Q: What does HSE06 hybrid DFT give for TlAgCd2Te4 (Pmn2_1)?
A: The computed least direct gap is 0.75 eV.

Q: What does r²SCAN with independent particles and HSE06's gap, where absorption reaches 1 per μm give for GaSe (P-3m1) (remark: 0.31 eV above the gap)?
A: The photon energy at which absorption reaches 1 per μm is 1.87 eV.

Q: What does AMSET without the carriers' screening of phonons (r²SCAN's bands fitted to HSE06's, with spin-orbit coupling) give for TlCuHfTe3 (Pnma)?
A: The mobility of electrons at 600 K by AMSET is 12 cm²/(V s), the peak power factor with electrons at 600 K by AMSET is 9.2 μW/(cm K²), the Seebeck coefficient with 10¹⁹ electrons per cm³ at 600 K by AMSET is -393 μV/K, the peak figure of merit with electrons at 600 K for an assumed lattice is 0.40, the mobility of electrons at 600 K by AMSET along the second-best axis is 2 cm²/(V s) and the rate at which polar phonons scatter electrons in the pure crystal at 600 K is 212.5 per ps.

Q: What does r²SCAN with the coupling to phonons give for ZrNb2C3 (C2/m)?
A: The Sommerfeld coefficient γ in r2SCAN is 7.39 mJ/(mol K²).